Formula & Symmetry & Functional & Lowest Γ-point optical phonon frequency from a machine-learned potential (negative if imaginary) [cm^-1] & ω_max(Γ) (MLIP, no LO-TO splitting) [cm^-1] & Lowest cell-doubling zone-boundary phonon frequency (MLIP, imaginary modes shown as negative) [cm^-1] & Largest imaginary phonon frequency from a machine-learning potential (given as negative, 0 if none) [cm^-1] & Highest phonon frequency from a machine-learned interatomic potential [cm^-1] & Average vibrational frequency calculated with a machine-learned force field [cm^-1] \\
\hline
LaGa2P3 & #38 & PET-MAD, harmonic, on a structure that the potential relaxed and DFT didn't & 13 & 421 & 7 & 0 & 421 & 213 \\